{"compound": "Pm-3m ScRh3(100) on Pnma YCuS2(100)", "method": "r2SCAN+rVV10", "remark": "this method failed a lab check: work of separation", "work of separation [J/m²]": 2.38}
{"compound": "NiGe on InGaAs2(001)", "method": "r2SCAN with HSE06 band edges", "remark": "this method failed a lab check: a barrier's change between two contacts on one III–V crystal; this method failed a lab check: a barrier's change between two nitrides or other such compounds on Si or Ge", "electron barrier [eV]": -0.08, "hole barrier [eV]": 0.60}
{"compound": "AlxGa1−xN (x = 0.5)/GaN interface on GaN(0001)", "method": "HSE06 + SOC", "remark": "this method failed a lab check: barrier for holes", "hole barrier from the first layer into the second [eV]": -0.331}
{"compound": "VIr3–InP(110) interface", "method": "r2SCAN with HSE06 band edges", "remark": "this method failed its lab check", "electron barrier [eV]": 0.38, "hole barrier [eV]": 0.95}
{"compound": "GaN channel with an a-P0.7Y0.3O2.2 dielectric", "method": "dielectric-dependent PBE0", "remark": "a learned potential made the glass", "computed insulator gap [eV]": 9.109}
{"compound": "Hg0.25Cd0.75Se/Zn0.5Cd0.5Se on GaSb(110)", "method": "HSE06 + SOC", "electron barrier from the first layer into the second [eV]": 0.377, "hole barrier from the first layer into the second [eV]": 0.074, "computed first layer's gap [eV]": 0.922, "computed second layer's gap [eV]": 1.372}
{"compound": "P4/nmm LaCuOS(001) on F-43m GaSb(100)", "method": "r2SCAN+rVV10 with HSE06 band edges", "valence offset (film less substrate) [eV]": -0.69, "conduction offset (film less substrate) [eV]": 1.56}
{"compound": "cubic CdSe(110)/tetragonal CdZnTe2(100) [zincblende (110)] heterostructure, coincidence cell 3", "method": "r2SCAN+rVV10", "remark": "this method missed its lab check", "valence offset (film less substrate) [eV]": -0.71, "conduction offset (film less substrate) [eV]": -0.92}
{"compound": "KTaxSb1−xO3 (x = 0.5)/YxBi1−xScO3 (x = 0.5) interface on NdScO3(001)", "method": "a dielectric-dependent hybrid + SOC", "remark": "this method failed a lab check: barrier for electrons", "electron barrier from the first layer into the second [eV]": 0.561}
{"compound": "cubic HfRu(110) grown on SiC(110) (F-43m)", "method": "r2SCAN+rVV10", "shortest distance across [Å]": 2.27, "interface dipole [eV]": 0.13}
{"compound": "S in place of Si at the interface of SiO2 on Si(001), abrupt model", "system": "1.69×10¹⁴ per cm²", "method": "DFT-r2SCAN", "remark": "another sort of site lies lower; energies inside the oxide are probably several eV too high; a lone dopant may differ; an idealized interface; this method failed its lab check", "energy relative to the main interface site (in place of Si, in the interior of Si) [eV]": 1.01, "energy relative to the main interface site (in place of Si, in the sixth atomic layer of Si) [eV]": 1.05, "energy relative to the main interface site (in place of Si, in the third atomic layer of Si) [eV]": 1.18, "energy relative to the main interface site (in place of Si, in the second atomic layer of Si) [eV]": 0.00, "energy relative to the main interface site (in place of Si, in the first atomic layer of Si) [eV]": 4.12, "energy relative to the main interface site (in place of O, in the interface) [eV]": -1.30}
{"compound": "I-42d CuGaSe2(110) on I-42d ZnSiAs2(110)", "method": "DFT-HSE06", "remark": "not checked against measurements", "valence offset (film less substrate) [eV]": -0.22, "conduction offset (film less substrate) [eV]": -0.54}
{"compound": "PtSi–GaSb(100) interface", "method": "r2SCAN with HSE06 band edges", "remark": "this method failed a lab check: a barrier's change between two contacts on one III–V crystal; this method failed a lab check: a barrier's change between two nitrides or other such compounds on Si or Ge", "electron barrier [eV]": 0.35, "hole barrier [eV]": 0.19}
{"compound": "Ir(111) on an OsB2(110) substrate", "method": "r2SCAN+rVV10", "work of separation [J/m²]": 4.33, "work of adhesion (at most twice the metal's surface energy) [J/m²]": 4.33, "contact angle [degrees]": 61, "spacing [Å]": 1.80}
{"compound": "tetragonal MnF2(100) grown on hexagonal AlN(10-10)", "method": "r2SCAN+rVV10", "work of separation [J/m²]": 1.74, "shortest distance across [Å]": 1.76, "interface dipole [eV]": 0.48}
{"compound": "hexagonal MoP(10-10) grown on tetragonal MgSb2O6(100)", "method": "r2SCAN+rVV10", "remark": "this method failed a lab check: work of separation", "work of separation [J/m²]": 1.43}